When an ordered monolayer of the carboxylic acid C11H5F17O2 (R-COOH → RCOO* + ½ H2, R = 1H,1H,2H,2H-perfluorodecyl) on clean RuAl(110) surface (packing density 2.66 molecules/nm², 1 per supercell) is calculated with r2SCAN+rVV10 on rev-vdW-DF2 geometries (remark: not checked against measurements; r2SCAN+rVV10's magnetism here may be an artefact), the reaction energy per molecule (from the uncoated surface and the gas, negative if favourable) is -2.22 eV and the work function of the uncoated surface is 4.81 eV.
When the reaction Cl* + H* → HCl(g) (recombinative desorption) at two bonded surface atoms (Al-Cl and As-H) on otherwise adsorbate-free AlAs(110) (1.36 nm² supercell) is calculated with RPBE//r2SCAN+rVV10 (remark: r2SCAN+rVV10 missed its lab check on barriers), the activation barrier is 1.44 eV, the reverse barrier (from the adsorbed products) is 0.18 eV and the overall barrier (largest rise from any state to a later one, desorption included) is 1.44 eV.
When an O atom (bonded to 4 Zn at 1.91 to 2.08 Å) in gallium zinc oxide (amorphous, 1 Ga per 5 Zn) (quenched structure 6, no defects) is calculated with LAK on r2SCAN geometries (remark: such values missed their lab check; a learned potential made the glass; the sign means little, as η is near 1), the quadrupole coupling C_Q of ¹⁷O is 2.25 MHz.
When SiH3N(CH3)2(a) → N(CH3)2(a) + SiH3(a) on Si-terminated NiSi2(111) with 5.2 adsorbed CH2CHCH2 per nm² (surface cell area 1.15 nm²) is calculated with harmonic transition-state theory on optB88-vdW//rev-vdW-DF2 (remark: the same calculation in rev-vdW-DF2 missed its lab check on clean surfaces' barriers; the surface itself rearranges; the layer has a lower arrangement that the search missed; the barrier may be too high, as the path starts above the reactants' lowest state; the search may have missed a lower arrangement of the layer; the path may rise further; only an estimate, as no saddle converged; may be too fast, as any rise to the separated fragments isn't counted), the log10 of the forward rate constant in s⁻¹ (200 °C) is -17.1, the log10 of the forward rate constant in s⁻¹ (300 °C) is -12.4 and the log10 of the forward rate constant in s⁻¹ (400 °C) is -9.0.
When the band of the rock of CH3 bonded to Si (the highest in wavenumber of 3 such; 3 modes per cell) at the reacting site after the step SiMe3(NMe2) → SiMe3* + NMe2* on bare InAs(110) (cell area 1.6 nm²) is calculated with DFT (PBEsol) (remark: not checked against measurements; the product may have lower forms), the infrared intensity (per cell, field normal to the surface) is 48 km/mol.
We ran RPBE//r2SCAN+rVV10 on bixbyite Y2O3(111) − 1.5 O/nm² + 1.5 S/nm² (exchange on the bare surface) (1.94 nm² surface cell) and found that its shift of the vacuum level from the unmodified surface (against the potential deep in the slab) is 0.96 eV.
When a lone niobium adatom on monolayer MoSe2 is calculated with DFT (PBEsol) (remark: the same calculation in r2SCAN+rVV10 missed its lab check on metal adatoms; a closer site of lower spin may have been missed), the adsorption energy from the free atom (negative if bound) is -2.690 eV.
We ran optB88-vdW//rev-vdW-DF2 on the reaction Si3H8* → SiH3SiH2* + SiH3* on Ni-terminated δ-Ni2Si(100) (axes b < a < c) precovered with 5.7 CO per nm² (surface cell area 1.05 nm²) (remark: the same calculation in rev-vdW-DF2 missed its lab check on clean surfaces' barriers; the layer rearranges into a higher form than its reference, and a lower one may exist; the barrier may be too high, as the path starts above the reactants' lowest state) and found that its reverse activation barrier from the separately adsorbed products is 2.20 eV.
When the removal of NH3 from gaseous TaF5(NH3) to leave TaF5 is calculated with CCSD(T)//ωB97X-D3(BJ) (remark: not checked against measurements), the bond dissociation energy at 0 K is 1.34 eV.
We ran DFT (r2SCAN) on an H atom (neighbours Zn at 1.60 Å (which has 3 O), Zn at 1.71 Å (3 O); nearest O at 2.83 and 2.91 Å) at an O vacancy holding one H (charge +1; as H on metal; the missing O was bonded to 1 In and 2 Zn; nearest metals Zn at 1.8 Å, Zn at 1.9 Å, In at 2.4 Å, In at 3.4 Å and Zn at 3.5 Å) in amorphous In-Zn oxide (In:Zn = 1:1) (remark: such values missed their lab check, which had only other elements; a learned potential made the glass) and found that its quadrupole coupling C_Q of ²H is 0.063 MHz and its field-gradient asymmetry η is 0.50.
When the etch step *TiCl2 + *O + HF(g) + H2O(g) → *TiCl2-F + *O-H + H2O(g), where F is shared with Ti (HF splitting its H-F bond over TiCl2 and O, with H2O as the proton's relay) on chlorinated rutile TiO2(110), with 2.6 terminal Cl and 2.6 bridging Cl per nm² (at a site where one Ti atom starts bonded to O at 1.83, O at 1.84, O at 1.96, O at 2.01, Cl at 2.47, Cl at 2.50 Å, 1.15 nm² cell) is calculated with ωB97M-V//r2SCAN+rVV10 (remark: not checked against measurements; a barrierless path may exist; a higher saddle may lie on the way; includes the strain of a crowded layer; sensitive to the slab's thickness; the barrier may be largely the molecule's release from another site; the saddle covers only a later part of the step), the activation barrier (from the adsorbed state) is 1.16 eV and the transition-state energy (relative to the separated reactants) is -1.05 eV.
When gaseous SnF3Cl (name: chlorotrifluorotin) is calculated with binary-encounter-Bethe (BEB) theory on G0W0 levels//ωB97X-D3(BJ) (remark: not checked against measurements), the total electron-impact ionization cross section at 200 eV is 7.98 Å², the total electron-impact ionization cross section at 500 eV is 5.03 Å² and the total electron-impact ionization cross section at 1000 eV is 3.14 Å².